Pt3Se4S2, sheet | r2SCAN | theoretical energy gap: 1.7 eV
B2 RuAl in Pm-3m, no. 221, neutral Al-on-Ru antisite defect (Al_Ru), supercell of 32 atoms | PBE | near-Fermi-level density of states (DOS, window half-width ≈ 0.4 eV): 0.633 states/eV per atom
HgZnSSe (11-20) in P3m1, no. 156, t_film = 4.0 Å | PBEsol | γ_surf: 0.2 J m-2
YSc3AlN5 in Cm, no. 8, C at the N position (C_N) (next to 4 Sc and 2 Y), sublattice concentration 1/15 | PBEsol | substitution energy E_sub: 4.2 eV
InSbTe3 (010) in Cc, no. 9, t_film = 8.2 Å | PET-OMat-S (machine-learned potential) | γ_surf: 0.1 J m-2
Sr2H2BrCl in P4mm, no. 99 | PBE | average ε∞: 3.658 | directionally averaged long-wavelength refractive index: 1.913 | birefringence n∥ − n⊥ relative to the optic axis: -0.007
HfNi4AsP in Cmmm | LDA (remark: doubtful: it includes the strain energy of another functional's geometry) | ΔHf: -0.7 eV per atom
ordered Hf0.5Zr0.5Si (010) in P21/m, no. 11, t_film = 5.7 Å | PBE (remark: doubtful) | near-Fermi-level density of states (DOS, window half-width ≈ 0.2 eV): 0.381 states/eV per atom
HT-LiCoO2 (11-20), t_film = 7.1 Å | PBEsol | E_vac − EF: 4.4 eV [observed: LiCoO2 (R-3m): work function 4.36 eV (p-type)]
L10 PdHg, neutral Hg vacancy (V_Hg), in the palladium-rich limit, using a cell of 32 atoms | r2SCAN | E_form: 0.5 eV
BaSrCuO3 in Imm2, no. 44 | SevenNet-l3i5 (machine-learned potential) (remark: without LO-TO splitting) | highest phonon wavenumber at q = 0 (without LO–TO splitting): 481 1/cm
CaMg7O2F12 in Pm, no. 6 | SevenNet-0 (machine-learned potential) | ΔHf: -3.3 eV per atom